- bixbyite In2O3 (Ia-3): r2SCAN crystal density 6.995 g/cm3, mean nearest-neighbour (NN) spacing 2.144 Å, cell parameter a 10.18 Å, mean distance between the indium site and the 6 closest atoms 2.193 Å; vs measured: density = 7.18 g/cm³ (cubic, 298 K), a = 10.118 Å (bcc cubic)
- Mo3N8Ta5 (Amm2, No. 38): r2SCAN crystal density 13.03 g/cm3, mean nearest-neighbour (NN) spacing 2.187 Å, cell parameter a 5.571 Å, b-axis lattice constant 5.879 Å, c-axis lattice parameter 10.15 Å, mean distance between the molybdenum site and the 6 closest atoms 2.194 Å
- Ir5MnV2 (Amm2, No. 38): r2SCAN (remark: doubtful) crystal density 16.85 g/cm3, mean nearest-neighbour (NN) spacing 2.655 Å, cell parameter a 4.347 Å, b-axis lattice constant 5.447 Å, c-axis lattice parameter 9.305 Å, mean distance between the vanadium site and the 12 closest atoms 2.690 Å
- Cd3Mn2Zr (P4/mmm, No. 123): PBEsol crystal density 8.266 g/cm3, mean nearest-neighbour (NN) spacing 2.830 Å, cell parameter a 3.165 Å, c-axis lattice parameter 10.80 Å, average first-shell bond length around the Cd site 3.008 Å
- Cd4OTe3 (P3m1, No. 156): r2SCAN crystal density 5.828 g/cm3, mean nearest-neighbour (NN) spacing 2.598 Å, cell parameter a 4.425 Å, c-axis lattice parameter 14.26 Å, mean distance between the oxygen site and the 4 closest atoms 2.467 Å
- Ge9Pb (I-4m2, No. 119): r2SCAN crystal density 5.840 g/cm3, mean nearest-neighbour (NN) spacing 2.496 Å, cell parameter a 4.097 Å, c-axis lattice parameter 29.17 Å, mean distance between the lead site and the 4 closest atoms 2.666 Å
- Co4Fe2Ni3Pt (P4mm, No. 99): PBEsol crystal density 10.68 g/cm3, mean nearest-neighbour (NN) spacing 2.413 Å, cell parameter a 2.844 Å, c-axis lattice parameter 13.81 Å, average first-shell bond length around the Co site 2.549 Å
- Fe2GeMo (Ama2, No. 40): r2SCAN crystal density 8.604 g/cm3, mean nearest-neighbour (NN) spacing 2.428 Å, cell parameter a 4.653 Å, b-axis lattice constant 6.811 Å, c-axis lattice parameter 6.827 Å, mean distance between the iron site and the 14 closest atoms 2.769 Å
- AlCuMgTe3 (Cm, No. 8): HSE06 crystal density 4.646 g/cm3, mean nearest-neighbour (NN) spacing 2.631 Å, cell parameter a 14.50 Å, b-axis lattice constant 4.355 Å, c-axis lattice parameter 6.232 Å, lattice angle β of the conventional cell 115.3 deg
- PbSnTe4Zn2 (C2/m, No. 12): r2SCAN crystal density 7.126 g/cm3, mean nearest-neighbour (NN) spacing 2.967 Å, cell parameter a 14.41 Å, b-axis lattice constant 4.276 Å, c-axis lattice parameter 7.421 Å, lattice angle β of the conventional cell 99.72 deg
- gallium arsenate (C2/m, No. 12): r2SCAN crystal density 5.269 g/cm3, mean nearest-neighbour (NN) spacing 1.788 Å, cell parameter a 11.51 Å, b-axis lattice constant 3.665 Å, c-axis lattice parameter 6.500 Å, lattice angle β of the conventional cell 106.4 deg; vs measured: GaAsO4 (hexagonal, P3121): density = 4.2 g/cm³ (calculated from X-ray cell)
- AlBrI2 (C2/m, No. 12): HSE06+D3 crystal density 3.344 g/cm3, mean nearest-neighbour (NN) spacing 2.403 Å, cell parameter a 13.14 Å, b-axis lattice constant 8.283 Å, c-axis lattice parameter 7.627 Å, lattice angle β of the conventional cell 120.3 deg
- AlLiMg2Se4 (I-42m, No. 121): PBEsol crystal density 3.361 g/cm3, mean nearest-neighbour (NN) spacing 2.460 Å, cell parameter a 5.912 Å, c-axis lattice parameter 11.26 Å, mean distance between the lithium site and the 4 closest atoms 2.559 Å
- Al3CuIrLa3Ni (P-62m, No. 189): r2SCAN crystal density 7.184 g/cm3, mean nearest-neighbour (NN) spacing 2.794 Å, cell parameter a 7.145 Å, c-axis lattice parameter 8.492 Å, mean distance between the lanthanum site and the 11 closest atoms 3.202 Å
- AgLiSc2Te4 (Ima2, No. 46): HSE06 crystal density 5.568 g/cm3, mean nearest-neighbour (NN) spacing 2.819 Å, cell parameter a 9.910 Å, b-axis lattice constant 9.893 Å, c-axis lattice parameter 8.701 Å, mean distance between the tellurium site and the 5 closest atoms 2.892 Å
- bismuth dioxide (I41/amd, No. 141): r2SCAN crystal density 7.590 g/cm3, mean nearest-neighbour (NN) spacing 2.219 Å, cell parameter a 4.250 Å, c-axis lattice parameter 11.68 Å, smallest separation between any bismuth atom and another atom 2.219 Å
- TaTiW2 (P42/mmc, No. 131): r2SCAN crystal density 15.07 g/cm3, mean nearest-neighbour (NN) spacing 2.772 Å, cell parameter a 6.401 Å, c-axis lattice parameter 6.416 Å
- AgCoCu4Sn2 (Pmm2, No. 25): r2SCAN crystal density 9.153 g/cm3, mean nearest-neighbour (NN) spacing 2.632 Å, cell parameter a 4.303 Å, b-axis lattice constant 5.688 Å, c-axis lattice parameter 4.880 Å, mean distance between the cobalt site and the 12 closest atoms 2.722 Å
- Al2Au3Ca2Pd (P3m1, No. 156): r2SCAN crystal density 8.398 g/cm3, mean nearest-neighbour (NN) spacing 2.741 Å, cell parameter a 4.424 Å, c-axis lattice parameter 9.701 Å, mean distance between the aluminum site and the 6 closest atoms 2.643 Å
- Pb4S2Se3Zn (R-3m, No. 166): HSE06 crystal density 7.639 g/cm3, mean nearest-neighbour (NN) spacing 2.917 Å, cell parameter a 4.178 Å, c-axis lattice parameter 51.56 Å, mean distance between the zinc site and the 6 closest atoms 2.772 Å
- Rh5CuGa4 (P4/mmm): PBEsol crystal density 10.65 g/cm3, mean nearest-neighbour (NN) spacing 2.555 Å, cell parameter a 2.997 Å, c-axis lattice parameter 14.87 Å, average first-shell bond length around the Rh site 2.681 Å
- Hg5Pb2SeTe6 (R3m, No. 160): PBEsol crystal density 9.535 g/cm3, mean nearest-neighbour (NN) spacing 3.020 Å, cell parameter a 4.294 Å, c-axis lattice parameter 74.01 Å, mean distance between the mercury site and the 6 closest atoms 3.007 Å
- Co5Fe6Ni (Immm, No. 71): PBEsol crystal density 8.674 g/cm3, mean nearest-neighbour (NN) spacing 2.417 Å, cell parameter a 3.954 Å, b-axis lattice constant 5.616 Å, c-axis lattice parameter 11.87 Å, mean distance between the cobalt site and the 12 closest atoms 2.548 Å
- Co5CuNb6 (Immm, No. 71): PBEsol crystal density 8.928 g/cm3, mean nearest-neighbour (NN) spacing 2.631 Å, cell parameter a 4.317 Å, b-axis lattice constant 6.085 Å, c-axis lattice parameter 12.97 Å, average first-shell bond length around the Nb site 2.724 Å